First-principles data

CaLaTi₂O₆ in R32 by DFT-PBEsol -> electronic density of states near the Fermi level (within about 0.2 eV) 0.289 states/eV per atom
CdAgPt₂In₂ in P4̄m2 by DFT-HSE06 -> electronic density of states near the Fermi level (within about 0.2 eV) 0.335 states/eV per atom, Hill-averaged shear modulus G_H 7.19 GPa, Young's modulus (Voigt–Reuss–Hill average) 21.05 GPa, elastic stiffness coefficient c11 110.0 GPa, elastic stiffness coefficient c12 90.92 GPa, elastic stiffness coefficient c13 86.87 GPa
HfZn₃ in P4/mmm by DFT-HSE06 -> electronic density of states near the Fermi level (within about 0.2 eV) 0.362 states/eV per atom, Hill-averaged shear modulus G_H 47.20 GPa, Young's modulus (Voigt–Reuss–Hill average) 120.7 GPa, elastic stiffness coefficient c11 129.7 GPa, elastic stiffness coefficient c12 76.41 GPa, elastic stiffness coefficient c13 73.16 GPa
In₂B₃As₂Sb₃ in R3m by DFT (LDA) -> electronic density of states near the Fermi level (within about 0.2 eV) 0.192 states/eV per atom
FeAuNi in I4mm by SCAN+rVV10 -> electronic density of states near the Fermi level (within about 0.2 eV) 0.731 states/eV per atom, average v_F 3.791 10⁵ m/s, spin polarization near the Fermi level -67.72 %, maximum local spin moment 3.091 μB
CdAgBi in P6₃mc, cell parameters taken from SrAgBi by LDA (VWN) -> electronic density of states near the Fermi level (within about 0.2 eV) 0.320 states/eV per atom
Zr₂P₂S in I4/mmm by mTASK -> electronic density of states near the Fermi level (within about 0.2 eV) 0.143 states/eV per atom
Nb₂AuB₂ in Cmmm by MS0 -> electronic density of states near the Fermi level (within about 0.2 eV) 0.332 states/eV per atom
Mn₂FeSi in F4̄3m, cell parameters taken from Mn₂FeGe by HSE03 -> electronic density of states near the Fermi level (within about 0.2 eV) 0.523 states/eV per atom, spin polarization near the Fermi level -61.91 %, maximum local spin moment 4.172 μB
HfNbRuZn in I4/mmm, +3.38% shear, axes [001] and [110] by DFT (LDA) -> electronic density of states near the Fermi level (within about 0.2 eV) 0.719 states/eV per atom, strain energy 4.142 meV per atom, tangential stress 2.585 GPa
AlBNP in Pmm2, uniaxially strained by -2.4% along [001] by rSCAN -> electronic density of states near the Fermi level (within about 0.2 eV) 0.146 states/eV per atom
Ca₃Y in Pm3̄m by DFT-r2SCAN -> electronic density of states near the Fermi level (within about 0.2 eV) 1.377 states/eV per atom, average v_F 2.988 10⁵ m/s, directionally averaged bare plasma frequency 3.501 eV, bulk resistivity × MFP, directional mean 16.75 10⁻¹⁶ Ω m²
Ti₂Se in P6₃/mmc by DFT (LDA) -> electronic density of states near the Fermi level (within about 0.2 eV) 0.579 states/eV per atom
RePd₈ in I4/mmm by DFT-r2SCAN -> electronic density of states near the Fermi level (within about 0.2 eV) 0.938 states/eV per atom
NbAl in Fd3̄m, cell parameters taken from WAl by r2SCAN+D3(BJ)-ATM -> electronic density of states near the Fermi level (within about 0.2 eV) 0.688 states/eV per atom
Ta₃In in Pm3̄n by DFT-HSE06 -> electronic density of states near the Fermi level (within about 0.2 eV) 1.190 states/eV per atom
LaAuGa₆ in P4/mmm by r2SCAN+SOC -> electronic density of states near the Fermi level (within about 0.2 eV) 0.259 states/eV per atom
Ta2W2Cu in C2/m by DFT-r2SCAN -> electronic density of states near the Fermi level (within about 0.2 eV) 0.801 states/eV per atom
Ti2PtPdCu2Al2 in P-4m2 by DFT-r2SCAN -> electronic density of states near the Fermi level (within about 0.2 eV) 0.438 states/eV per atom
ZrTiSe₄ in P2/m, uniaxially strained by -1% along [010] by rVV10 -> electronic density of states near the Fermi level (within about 0.2 eV) 0.216 states/eV per atom, strain energy 0.720 meV per atom, uniaxial normal stress (compression negative) -0.948 GPa
Ta2Nb2CN in P3m1 by MS-PBEl -> electronic density of states near the Fermi level (within about 0.2 eV) 0.374 states/eV per atom
MgHf3N in Pm-3m by vdW-DF -> electronic density of states near the Fermi level (within about 0.2 eV) 0.556 states/eV per atom
Ti₃CuN in P6₃/mmc by AM05 -> electronic density of states near the Fermi level (within about 0.2 eV) 0.801 states/eV per atom
YMgRh₂Ge₂ in P3̄m1 by BEEF-vdW -> electronic density of states near the Fermi level (within about 0.2 eV) 0.467 states/eV per atom